According to r2SCAN+rVV10, the reaction Mg-O + NH3 → Mg-NH2 + H-O of one molecule with one Mg-O bond in amorphous MgSiO3 (at one 1.96 Å bond picked as typical, with the attacked Mg bonded to 4 O, and the leaving O to 1 Si and 3 Mg at angles of 90°, 95° and 156° to the bond, in the product) (remark: a learned potential made the glass; other bonds change too; the attacked bond doesn't fully break) has a Mg···O separation of the attacked centre and the leaving atom of 2.12 Å, a r(Mg_attacked–N_molecule) of 2.13 Å, a distance between the attacking molecule's nitrogen and the transferring hydrogen of 3.52 Å and a distance between the leaving O and the transferred H of 1.06 Å.